First-principles data

| Compound | Space group | System | Theory | Remark | Result |
|---|---|---|---|---|---|
| BaMo2F8 | Immm | - | SevenNet-l3i5 (machine-learned potential) | not the ground state; without LO-TO splitting | ω_max(Γ) 521 cm-1 |
| SrZn₂AlSi | I4mm | - | PBEsol | - | lowest ω_opt(Γ) (< 0 if imaginary) 83.86 cm-1 |
| Ba₃FeO₄ | R3̄c | Cu replacing Fe (CuFe), substituted fraction x = 1/4 | r2SCAN | - | calculated largest gap near E_F 2.128 eV; calculated energy gap between occupied and unoccupied states 0.000 eV |
| zinc dioxide | Pa3̄ | - | HSE12 | - | calculated E_g^dir 5.194 eV |
| Ti₆NiAg₃Al₂ | I4mm | - | MACE-MPA-0 (machine-learned potential) | - | shear modulus (VRH average) 45.45 GPa; VRH Young's modulus 121.7 GPa; highest Γ-point phonon frequency of the simulation cell 315.9 cm-1; mixing enthalpy with respect to P4/mmm Ti₃Ni₂Al and P4/mmm Ti₃Ag₂Al 25.45 meV/atom; Poisson's ratio (Voigt–Reuss–Hill average) 0.339; longitudinal wave speed c_L in a polycrystal 5.496 km/s |
| SrMgZn₂F₈(010) surface | Cmmm | thickness t = 3.5 Å | r2SCAN+D3(BJ)+SOC | - | specific surface energy 0.78 J m⁻² |
| Ga₈Te₅Se₂S | Pm | - | rev-vdW-DF2 | - | atomic volume 28.4 Å3/atom |
| HfZr₃STe₇ | P3m1 | neutral Zr monovacancy (VZr) (site 2 of 3), relative to the pure elements, supercell of 48 atoms | optPBE-vdW | doubtful: it includes the strain energy of another functional's geometry | defect formation energy 4.59 eV |
| LaRu | P6₃/mmc | neutral C interstitial (Cᵢ), relative to the pure elements, supercell of 32 atoms | r2SCAN | doubtful | defect formation energy 0.78 eV |
| Y₂Co₃Ge | P6₃/mmc | - | r2SCAN | - | unit cell dimension a 5.217 angstrom; unit-cell parameter c 7.869 angstrom |
| W₃MoS₈ | Pm | 2D sheet, thickness of 2 layers | LDA | doubtful | conduction band minimum below the vacuum level 4.30 eV |
| CdIn₂GeAs₄(100) surface | I4̄2m | thickness t = 9.0 Å | HSE06 | - | calculated electronic band gap 0.90 eV |